First-principles data

Within r2SCAN, N replacing O in alpha-Ga2O3 (net charge +5, off-centre N in the optimised geometry, akin to an interstitial with an adjacent vacancy) is found to have a distance from N to O (the 2 nearest O among the neighbors of N and of its starting site) of 1.27 Å, a stretching force constant between N and O (the 2 nearest O among the neighbors of N and of its starting site) of 36.5 eV/Å², a distance from N to Ga (the 2 nearest Ga among the neighbors of N and of its starting site) of 2.82 Å, a stretching force constant between N and Ga (the 2 nearest Ga among the neighbors of N and of its starting site) of 0.4 eV/Å², a distance from N to Ga (the 3rd to 4th nearest Ga among the neighbors of N and of its starting site) of 3.23 Å and a stretching force constant between N and Ga (the 3rd to 4th nearest Ga among the neighbors of N and of its starting site) of 0.5 eV/Å².